We ran DFT-PBEsol on BiPt4Dy4Sb3 (space group P-43m, no. 215) and found that its enthalpy of formation is -1.1 eV/atom.